Simulation summary

formula, space group, theory, result
Zr2RuPtSb2, "I-42d, #122", r²SCAN, basal-plane hole effective mass 0.91 mₑ; c-axis hole effective mass 1.4 mₑ
Cs3HBr2, P-3m1, r2SCAN+rVV10, basal-plane hole effective mass 14 mₑ
Na2NiAlF7 weberite, -, r2SCAN+U, hole effective mass along a 1.9 mₑ
BaTeF6, "C2/m, #12", r²SCAN, effective hole mass parallel to b 1.3 mₑ; c-axis hole effective mass 1.4 mₑ; m_h* (⊥ bc plane) 1.4 mₑ
LTO La2NiO4, -, r2SCAN+U, hole effective mass along a 0.56 mₑ; c-axis hole effective mass 0.97 mₑ
Ba4Sb2SiS11, "Cmc21, #36", r2SCAN+rVV10, hole effective mass along a 1.2 mₑ; c-axis hole effective mass 1.7 mₑ; effective hole mass parallel to b 6.1 mₑ
CuTa2O6 (copper(II) tantalate), "C2/m, #12", r²SCAN, effective hole mass parallel to b 6.6 mₑ; hole effective mass at 24° from [101] 15 mₑ
KRhF5, "Imma, #74", r²SCAN, hole effective mass along a 2.8 mₑ; effective hole mass parallel to b 24 mₑ
GeSeCl2, "Pnna, #52", r2SCAN+rVV10, effective hole mass parallel to b 1.9 mₑ; hole effective mass along a 1.9 mₑ; c-axis hole effective mass 22 mₑ
ordered RbI0.2Cl0.8, "C2/m, #12", r2SCAN+rVV10, effective hole mass parallel to b 0.79 mₑ
C4H16N10O6Se, "P-1, #2", r2SCAN+rVV10, hole effective mass at 3° from the b axis 2.0 mₑ; m* of holes at 10° from the a-axis 4.5 mₑ
W2MoSe6, "P-6m2, #187", r2SCAN+rVV10, basal-plane hole effective mass 0.91 mₑ; c-axis hole effective mass 1.1 mₑ
Rb4YNp3S8, "R-3m, #166", r2SCAN+rVV10, basal-plane hole effective mass 1.0 mₑ; c-axis hole effective mass 17 mₑ
Y3ScO6, "Cmc21, #36", r²SCAN, c-axis hole effective mass 0.98 mₑ; effective hole mass parallel to b 12 mₑ; hole effective mass along a 16 mₑ
RbCu2RhCl8, "P-3, #147", r2SCAN+rVV10, basal-plane hole effective mass 2.5 mₑ; c-axis hole effective mass 6.5 mₑ
PdN2O2, "R-3m, #166", r2SCAN+rVV10, basal-plane hole effective mass 4.7 mₑ; c-axis hole effective mass 37 mₑ